At the GGA-PBEsol level, tetragonal ordered LiMg$_{0.5}$Hg$_{0.5}$Bi [P$\bar{4}$m2, No. 115] shows a computed bandgap of 0.0 eV.
According to LDA, monoclinic Zr$_{2}$Co$_{2}$FeNi [C2/m, No. 12] (with the lattice vectors of Zr$_{2}$Co$_{2}$NiPd) has a computed bandgap of 0.0 eV.
At the LDA level, orthorhombic SrNiPtZn$_{2}$ [Cmcm, No. 63] shows a computed bandgap of 0.0 eV.
At the LDA level, trigonal ordered PtS$_{1.5}$Te$_{0.5}$ [P3m1, No. 156] (+3% isotropic strain within the (0001) plane) shows a computed bandgap of 0.0 eV.
At the HSE level, orthorhombic K$_{2}$CaH$_{3}$F [Immm, No. 71] (-0.5% isotropic strain within the (001) plane) shows a computed bandgap of 4.4 eV.
According to MS1, 2H-TaS2 [P63/mmc] (+3% biaxial strain in the (0001) plane, other dimensions held) has a computed bandgap of 0.0 eV.
At the HSE level, trigonal ordered Cs$_{0.5}$Rb$_{0.5}$CdP [P$\bar{3}$m1, No. 164] (with the lattice vectors of CsKCd$_{2}$P$_{2}$) shows a computed bandgap of 1.0 eV.
At the HSE level, trigonal Ta$_{2}$Fe [P$\bar{3}$m1, No. 164] (pressurized to 2.5 GPa) shows a computed bandgap of 0.0 eV.